First-principles data

| formula | symmetry | case | functional | remark | result |
|---|---|---|---|---|---|
| amorphous In-Ga-Zn oxide (In:Ga:Zn = 10:1:1) | - | Zn atom (bonded to 4 O at 1.97 to 2.06 Å), defect-free, quenched sample 2 | HSE06 on r2SCAN geometries | such values missed their lab check; a learned potential made the glass | quadrupole coupling C_Q of ⁶⁷Zn -5.8 MHz |
| near-interface V_O at Si(001)/SiO2, interface model 3 | - | 5.6 Å into the amorphous SiO2 from interface 1, site bonded to 2 Si, EF at the VBM of Si, vs. O2 molecules | HISS | one site in one model; not checked against measurements | formation energy (charge +2) 7.51 eV; formation energy (charge 0) 6.41 eV |
| a-SiO2 with a low mass density | - | reaction Si-O + HF → Si-F + H-O of one molecule with one Si-O bond, single reaction site picked for a low TS: breaking bond 1.62 Å, first shell of attacked Si 4 O, first shell of leaving O 2 Si, angle at leaving atom 129° | PBE0-D3(BJ) on r2SCAN+rVV10 geometries | the glass is a bond-switching model; the attacked bond doesn't fully break | computed gap of the cell at Γ (at the transition state) 8.24 eV; computed gap of the cell at Γ (in the product) 8.04 eV |
| reaction Al(hfac)(CH3)2* → Al(hfac)(CH3)* + CH3* on Ru(0001) | - | hfac: hexafluoroacetylacetonate | rev-vdW-DF2 | this method puts whole depositions too far uphill | reaction energy (each species adsorbed separately) -0.87 eV |
| vacant O site in amorphous In–Ga–Zn oxide (In:Ga:Zn = 1:4:1) | - | average for O sites with 1 In, 1 Ga and 2 Zn nearest neighbors | DFT-r2SCAN | a learned potential made the glass; not checked against measurements | energy relative to the average O site (charge +2) 0.00 eV |
| AlH(acac) adsorbed on Al-terminated θ-CuAl2(001) | - | acac: acetylacetonate | rev-vdW-DF2 | this method missed its lab check; the surface itself rearranges | formation energy (against Al(s), CH4(g), H2O(g) and H2(g)) 2.22 eV |
| Mo(110)/a-Al2O3/Mo(110) MIM structure with 6.2 added oxygen atoms per nm² | - | Al atom (bonded to 6 O at 1.88 to 2.02 Å; 3.0 Å into the amorphous Al2O3 from the electrode's outer plane) in a stack | PBEsol ΔSCF on r2SCAN geometries | atoms' shifts narrowly missed their lab check; one small model of the interface; the stack has a lower, rebuilt form; the shift's zero is unsure by a few tenths of an eV; the frozen core made Al's shifts 12% off in test molecules | core-level Al 2p binding-energy shift (relative to the mean line 3 to 5.5 Å from the metal in the amorphous Al2O3) -0.15 eV; initial-state part of the Al 2p shift (relative to the mean line 3 to 5.5 Å from the metal in the amorphous Al2O3) 0.07 eV; final-state (screening) part of the Al 2p shift (relative to the mean line 3 to 5.5 Å from the metal in the amorphous Al2O3) -0.22 eV |
| gaseous MnOF2 | - | name: difluorooxomanganese | ωB97M-V without VV10//ωB97X-D3(BJ) | not checked against measurements | mean static electronic polarizability 4.77 Å³ |
| a-In–Ga–Zn–O with cation ratio In:Ga:Zn = 2:3:1 | - | Ga atom (bonded to 5 O; 2.59 Å from the defect) at interstitial H (charge +1; as a hydroxyl; nearest metals Ga at 2.6 Å, Zn at 2.6 Å, Ga at 2.6 Å, Ga at 2.9 Å and Ga at 3.3 Å) | DFT-r2SCAN | not checked against measurements; a learned potential made the glass; without the cell's charged background, about 0.2 eV higher per unit of positive charge; with the core hole its sign may differ | initial-state Ga 1s binding-energy shift (relative to its element's mean in the defect-free film) 0.19 eV; initial-state Ga 1s binding-energy shift (relative to the same atom without the defect) 0.37 eV |
| transition state of the gas-phase protolysis Pt(CH3)3Cp + HCl → Pt(CH3)2CpCl + CH4 | - | singlet PES, step 2/2 | ωB97X-D3(BJ) | - | magnitude of the imaginary frequency 55 cm-1; Pt-H distance (additional bond between the two reactants) 1.91 Å; Pt-H Mayer bond order (additional bond between the two reactants) 0.18; total Hirshfeld charge on the first reactant's atoms 0.60 e |
| gas-phase dissociative ionization e⁻ + Si(GeH3)(OMe)3 → Si(GeH3)(OMe)2 + OCH3⁺ (rearranged) + 2 e⁻ | - | - | r2SCAN-D4//ωB97X-D3(BJ) | not checked against measurements | thermochemical threshold energy at 0 K 12.15 eV |
| gas-phase reaction AlCl2F → AlClF + Cl | - | - | r2SCAN+rVV10//PBE0-D3(BJ) | not checked against measurements | reaction enthalpy at 298 K 476.5 kJ/mol |
| β-Si3N4(0001) surface with 6.0 NH2/nm² and 6.0 NH/nm² | - | reaction N-H* + N-Si(SiCl3)Cl2* → (N)2Si(SiCl3)Cl* + HCl (later ligand exchange; following N-H* + Si2Cl6 → N-Si(SiCl3)Cl2* + HCl; the grafted Si is bonded to one NH of the surface; SiCl3 = trichlorosilyl), periodic surface cell, 1.50 nm² | HSE06-D3(BJ)//r2SCAN+rVV10 | not checked against measurements; may be largely strain; other bonds change too | reaction energy (to the separated products) 1.88 eV; reaction energy (to the adsorbed products, before desorption) 0.73 eV; desorption energy of the gaseous product 1.15 eV |
| 4H-SiC | - | (F_C–V_Si) defect complex, at the hexagonal Si site and the quasi-cubic C site, total magnetic moment 1 μB (charge -2) and 0 μB (charge -3), metastable state of charge -3 | DD-r2SCAN | such values missed their lab check | relaxation energy (charge -2, from the geometry of charge -3) 0.42 eV; Huang Rhys factor (charge -2, from the geometry of charge -3) 6.6; effective phonon energy (charge -2, along the -2/-3 configuration coordinate) 57 meV; relaxation energy (charge -3, from the geometry of charge -2) 0.46 eV; Huang Rhys factor (charge -3, from the geometry of charge -2) 6.9; effective phonon energy (charge -3, along the -2/-3 configuration coordinate) 60 meV |
| cleavage of fluorine from surface-bound SiClF3, with SiClF2 and F both staying adsorbed, on Mo3Si(110) terminated by silicon | - | - | harmonic transition-state theory on rev-vdW-DF2 | this method missed its lab check on barriers | log10 of the forward rate constant in s⁻¹ (200 °C) 5.4; log10 of the forward rate constant in s⁻¹ (300 °C) 6.5; log10 of the forward rate constant in s⁻¹ (400 °C) 7.3; log10 of the backward rate constant in s⁻¹ (300 °C, per site at unit coverages) 0.4; log10 of the reaction probability per collision from the gas (300 °C) -7.1 |
| single Sn atom on free-standing graphene with a C monovacancy | - | initial adsorption site, periodic layer of 71 atoms per supercell | r2SCAN+rVV10 | - | work function (on the atom's side) 4.48 eV |
| gas-phase dissociation HfF3(NMe2)⁻ → HfF3 + NMe2⁻ | - | - | ωB97M-V//ωB97X-D3(BJ) | not checked against measurements | dissociation energy at 0 K 3.72 eV |
| gas-phase dissociation CuEt⁻ → Cu⁻ + C2H5 | - | - | ωB97M-V//ωB97X-D3(BJ) | not checked against measurements | dissociation energy at 0 K 1.41 eV |
| polar orthorhombic (Pca21) Hf0.5Zr0.5O2 with Zn on 3.12% of the cation sites and compensating vacancies on 1.56% of the O sites | - | (001) film at -2% biaxial strain, one quasi-random Zr16Hf15ZnO63 cell | r2SCAN+rVV10 | not checked against measurements | computed band gap (counting any defect levels) 4.03 eV |
| gaseous MoSCl2 | - | name: dichlorosulfidomolybdenum | CCSD(T)//ωB97X-D3(BJ) | not checked against measurements | vertical ionization energy 8.87 eV; adiabatic ionization energy 8.68 eV; vertical electron affinity 2.11 eV; adiabatic electron affinity 2.44 eV |
| amorphous InGaZnO4 of low density (5.53 g/cm³) | - | Zn atom (neighbours O at 1.93, 1.95 and 1.98 Å; H at 1.70 Å; nearest metal Ga at 3.07 Å; 1.7 Å from the defect) at an O vacancy holding two H (charge 0; as two H on metals; the missing O was bonded to 2 In and 1 Zn; nearest metals In at 2.0 Å, Zn at 2.1 Å, In at 2.1 Å, Zn at 3.6 Å and Zn at 3.6 Å) | r2SCAN ΔSCF | not checked against measurements; a learned potential made the glass | core-level Zn 2p binding-energy shift (relative to its element's mean in the defect-free film) 0.06 eV |
| MoSi2 | I4/mmm | free-standing 0.78 nm thick (001) film, 6 atomic layers, both faces Si-terminated and cut 1.29 Å above the next Mo layer, with 9.7 Cl atoms/nm² adsorbed in an ordered layer on the top face, 300 K, current along [010] | RPBE on rescaled r2SCAN geometries | not checked against measurements; the adsorbed atoms are so close that they probably repel and overlap | ballistic conductance per width 6.06 G₀/nm; ballistic conductance per cross-sectional area 0.596 ×10¹⁵ S/m²; ratio to the bulk's ballistic conductance per area 5.34; ratio to the bulk's conductivity (at the same constant relaxation time) 3.26 |
| Ni2CaP2 | I4/mmm, tetragonal | (110) single crystal, in-plane transport perpendicular to [1-11], fully diffuse surface scattering (p = 0) | r2SCAN + a Boltzmann size-effect model | not checked against measurements; its bulk resistivity comes from a calculation that missed its lab check | thin-film resistivity at 295 K (5 nm thick) 27.8 μΩ cm; thin-film resistivity at 295 K (10 nm thick) 21.8 μΩ cm; thin-film resistivity at 295 K (20 nm thick) 18.6 μΩ cm |
| wurtzite-type GaN with scandium on 25% of the cation sites, segregated to every second (0001) plane | - | fully relaxed Ga36Sc12N48 supercell | r2SCAN+rVV10 | - | effective coordination number of Ga 4.0; mean bond length of Ga 1.960 Å; effective coordination number of Sc 4.0; mean bond length of Sc 2.058 Å; effective coordination number of N 3.9; mean bond length of N 1.980 Å |
| atomic C on the Al/Rh-terminated RhAl(110) surface | - | 1.3 C atoms/nm², most stable site | BEEF-vdW on rescaled rev-vdW-DF2 geometries | the same calculation in rev-vdW-DF2 missed its lab check on pure metals | adsorption energy (C taken from gaseous CH4 minus 2 H2, negative if exothermic) 3.20 eV |
| tetragonal (P42/nmc) Hf0.5Zr0.5O2 | - | clamped to the polar phase's (111) plane at -3% biaxial strain, in its own lowest orientation, one quasi-random Hf16Zr16O64 cell | DFT-PBEsol | not checked against measurements; the tetragonal cell is distorted, and is tetragonal only on average | mean optical permittivity 5.05 |
| GeAsSe | Pnna, orthorhombic | Cl_Se | G0W0 from r2SCAN + r2SCAN+rVV10 relaxation energies | a charge may not be stable; not converged with the cell's size; not checked against measurements | transition level above valence band (+1/0) 1.60 eV; transition level above valence band (0/-1) 1.65 eV |
| the gas-phase dissociation W(NH2)3 → W(NH2)2 + NH2 | - | - | ωB97M-V//ωB97X-D3(BJ) | not checked against measurements; a ground state's spin is unsure | bond dissociation energy at 0 K 4.18 eV |
| bare TiN(100) surface | - | ordered monolayer of the thiol C10H5F17S (R-SH → RS* + ½ H2, R = 1H,1H,2H,2H-perfluorodecyl), 3.2 molecules/nm², 2 per cell | rev-vdW-DF2 | - | number of gauche bonds in the tails 1 per cell; mean number of bonds to the surface 2 per molecule; mean bond length from the molecule's S to the surface's Ti 2.62 Å |
| monoclinic HfO2 | P21/c, monoclinic | Rh_Hf, ground-state configuration in each charge state | DD-r2SCAN | not checked against measurements | relaxation volume (charge 0) -2.1 Å³ |
| a-In–Ga–Zn–O with cation ratio In:Ga:Zn = 1:1:4 | - | Zn atom (with a share of the trapped electrons; neighbours O at 2.04, 2.07 and 2.11 Å; nearest metal Zn at 2.67 Å; 1.57 Å from the defect) at an O vacancy holding one H (charge -1; as H on metal; the missing O was bonded to 1 Ga and 2 Zn; nearest metals Zn at 1.6 Å, Zn at 1.7 Å, Zn at 2.1 Å, Zn at 2.2 Å and Zn at 3.3 Å) | LAK on r2SCAN geometries | such values missed their lab check; a learned potential made the glass; it may ionize in a larger cell; metals trap two of the electrons, and in HSE06 such forms are almost never as stable as charge +1; includes a lasting rearrangement of the glass | quadrupole coupling C_Q of ⁶⁷Zn -12.7 MHz; field-gradient asymmetry η 0.75 |
| O vacancy that has trapped two H in amorphous In–Ga–Zn oxide of composition In:Ga:Zn = 5:1:3 | - | averaged over sites, Fermi level at EC, chemical potentials from ½O2 and ½H2 | DFT-HSE06 | a learned potential made the glass; not checked against measurements | formation energy (charge +2) 1.70 eV; formation energy (charge 0) 3.60 eV |